Simulation summary

## YAl3N4 (Cm), Pd_Al defect, alloy with ordered site occupancy, 2a crystallographic site with 4 adjacent nitrogen atoms, 1.95 Å away on average
r2SCAN with HSE06 band edges results
remark: a further charge may be stable
max. stable charge state q: 3 e
lowest stable charge state q: -3 e

## m-ZrO2, Al_Zr–La_Zr center, charge -1, spin 1/2, about C1 symmetry, nucleus: Zr with 7 O at 2.02 to 2.34 Å, 3.62 Å from the atom with the most spin
PBEsol on HSE06 geometries results
remark: this charge is never the stable one
quadrupolar coupling constant of ⁹¹Zr: -28.4 MHz
Voronoi atomic spin population ρ: 0.001 electrons

## amorphous Ga-Zn-O with Ga:Zn = 1:2, O atom (of a hydroxyl; neighbours Ga at 1.85 Å (which has 4 O), Zn at 2.00 Å (4 O), Zn at 2.32 Å (5 O); H at 1.002 Å; 1.0 Å from the defect) at interstitial H (charge +1; as a hydroxyl; nearest metals Zn at 2.2 Å, Ga at 2.5 Å, Zn at 2.5 Å, Zn at 2.9 Å and Ga at 3.0 Å)
r2SCAN results
remark: not checked against measurements; a learned potential made the glass; without the cell's charged background, about 0.2 eV higher per unit of positive charge; with the core hole its sign may differ
O 1s binding energy shift without final-state effects, relative to the O average in the defect-free film: 0.56 eV
initial-state O 1s core-level shift (CLS) from the same atom's binding energy in the pristine structure: 1.22 eV

## SiHOC(CH3)(CHC(CH3)(O))(ads) → SiOC(CH3)(CHC(CH3)(O))(ads) + H(ads) on Ir(100)
rev-vdW-DF2 results
remark: this method missed its lab check; the barrier may be far too high, as the top wasn't joined to the reactant; no saddle, as the path falls straight to the products
maximum energy along the proposed reaction path, relative to the adsorbed reactant: 0.53 eV

## amorphous Ga-Zn-O with Ga:Zn = 1:1, O atom (bonded to 2 Ga and 1 Zn; 3.71 Å from the defect) at an O vacancy holding one H (charge -1; as H on metal; the missing O was bonded to 2 Ga and 1 Zn; nearest metals Ga at 1.2 Å, Ga at 1.7 Å, Zn at 2.7 Å, Ga at 3.5 Å and Zn at 3.6 Å)
r2SCAN results
remark: such values missed their lab check; a learned potential made the glass; metals trap two of the electrons
¹⁷O NMR quadrupolar coupling parameter C_Q: 5.41 MHz
quadrupole asymmetry parameter η: 0.43

## α-AlF3(01-12) with a single AlF3 ad-unit, ligand transfer F* + AlCl(CH3)2 → CH3* + AlFCl(CH3), which hands CH3 to the added Al atom (originally bonded to 5 F), cell area 1.92 nm²
r2SCAN+rVV10 results
remark: this method missed its lab check on barriers; a higher saddle may lie on the way; a more strongly bound state lies off this path; the barrier may be largely the molecule's release from another site
overall activation energy with desorption included, taken as the largest climb from any state to a later one: 2.12 eV

## monolayer GaSe-type InTe on a polar monolayer of α-In2Se3-type Ga2Se3, √3×√3 on 2×2 cells, rotated by 30°, the polar layer strained to fit, the polar layer's dipole away from GaSe-type InTe, which lies on its sixfold side
optB86b-vdW results
remark: not checked against measurements; sensitive to the choice of valence shells
energy per unit area required to separate the layers: 16.25 meV Å⁻²
interlayer gap Δz between the interfacial atomic planes: 3.500 Å

## the aqueous reaction HF + SiH3(OH) → SiH2F(OH) + H2, undissociated molecules at 1 mol/L in pure water, no explicit solvent
PBE0-D3(BJ)/SMD//B3LYP-D4 results
remark: checked against only a few measurements; the continuum hydrates HF too weakly
reaction Gibbs energy ΔrG at 25 °C: -109.0 kJ/mol